Calculated properties

Al₂Co₃Si (P4/mmm, no. 123), tin substituting for aluminum (Sn(Al)), site fraction 1/8 | r2SCAN | substitution energy: 2.1 eV